Calculated properties

compound; space group; theory; result
orthorhombic Ba2CoNiN2; Pmmm; DFT (r2SCAN); total magnetic moment per atom 0.0 μB per atom
orthorhombic Au2GeSe3; Cmc21; HSE06+D3(BJ); calculated bandgap energy 1.5 eV